Simulation summary

Task: estimate the optB88-vdW//rev-vdW-DF2 result for the reaction Si3H8* → SiH3SiH2* + SiH3* on Si-terminated IrSi(011) (axes b < a < c) precovered with 7.6 Si per nm² (simulation cell of 1.57 nm² in the surface plane) (remark: the same calculation in rev-vdW-DF2 missed its lab check on clean surfaces' barriers; it binds differently on the clean surface; the clean surface's value is doubtful).
Answer: change in transition-state energy from the clean surface, with both energies relative to the gas 0.41 eV

Q: What does HISS give for Na_Ga in β-gallia (C2/m, #12) (Ga sublattice position coordinated by 6 O atoms, mean separation 2.00 Å, total spin magnetization 0 μB (charge state 0), 1 μB (charge state -1)) (remark: a lower electronic state was found; one vibration describes it poorly; from an extrapolated curve; such barriers missed their lab check, and real ones can be far lower)?
A: The electron capture barrier from Marcus theory (initial charge state 0) is 0.02 eV.

Q: What does HISS give for a V_N–2H complex near the Al2O3/Al0.25Ga0.75N(0001) interface (in the Al0.25Ga0.75N, 1.5 Å away from interface 1 with Al2O3, gallium face (0001)) (remark: one site in one model; a metastable level in HSE06; its depth differs with its charge; the same calculation in HSE06 missed its lab check)?
A: The (+3/+2) charge transition level above the VBM of Al0.25Ga0.75N is 3.16 eV and the (+2/+1) charge transition level above the VBM of Al0.25Ga0.75N is 2.07 eV.

Task: estimate the r2SCAN meta-GGA result for the H_i-N_i complex in wurtzite aluminium nitride (P63mc, #186) (charge +1, C1 symmetry, local vibrational mode: the 3rd highest of 4, mainly a stretch of N-N).
Answer: Δω_harm (¹⁴N → ¹⁵N at the defect N) -21.8 cm^-1 and harmonic mode shift Δν on ¹⁵N labelling of one ¹⁴N site 1.35 Å away from the defect N -19.7 cm^-1